Simulation summary

Within r2SCAN meta-GGA, scheelite SrWO4 [I41/a] is found to have an electron effective mass m* of 3.01 m_0.
rhombohedral Al4ZrTi2O12 [R-3] (-3% uniaxial strain along [11-20]) was studied in GGA-PBEsol (remark: doubtful), where its electron effective mass m* equals 2.34 m_0.
rhombohedral C6H12N3OP [R3m] (at 4 GPa) was studied in PBEsol+D3(BJ), where its electron effective mass m* equals 0.93 m_0.
Within WC, rhombohedral Cd4Zn3S6Se [R3m] is found to have an electron effective mass m* of 0.12 m_0.
pyrite-type SiN2 (+2.4% biaxial strain in the (001) plane, other dimensions held) was studied in GGA-PBEsol, where its electron effective mass m* equals 0.60 m_0.
Li4OBr2 [I4/mmm] was studied in HSE06 hybrid DFT, where its electron effective mass m* equals 0.42 m_0.
Within GGA-PBEsol, rhombohedral BaBi2Sc2O7 [R32] is found to have an electron effective mass m* of 1.54 m_0.
Pb4S3Te [C2/m] was studied in GGA-PBEsol (remark: doubtful), where its electron effective mass m* equals 0.12 m_0.
tetragonal AuGaS2 [I-42d] was studied in r2SCAN meta-GGA, where its electron effective mass m* equals 0.08 m_0.
trigonal PbAg2C2O6 [P-3] was studied in DFT-LDA, where its electron effective mass m* equals 1.32 m_0.
Within GGA-PBEsol, rhombohedral CaZnCdSeO6 [R3] is found to have an electron effective mass m* of 0.30 m_0.
hexagonal CaGaAsO [P63mc] (+0.75% shear strain between [0001] and [1-100]) was studied in DFT-LDA, where its electron effective mass m* equals 0.12 m_0.
Within r2SCAN meta-GGA, trigonal CdZn5Se2Te4 [P3m1] (on the lattice of MgZn5Se2Te4) is found to have an electron effective mass m* of 0.12 m_0.
tetragonal LiCd2GaS4 [I-4] (+4.5% biaxial strain in the (001) plane, other dimensions held) was studied in mBEEF, where its electron effective mass m* equals 0.25 m_0.
Within GGA-PBEsol, Cs2Na2HfSe4 [C222] (on the lattice of Cs2Ag2HfSe4) is found to have an electron effective mass m* of 0.76 m_0.
monoclinic C8H18N2Te4 [C2/m] (+1.5% biaxial strain in the (100) plane) was studied in HSE06+D3(BJ), where its electron effective mass m* equals 1.17 m_0.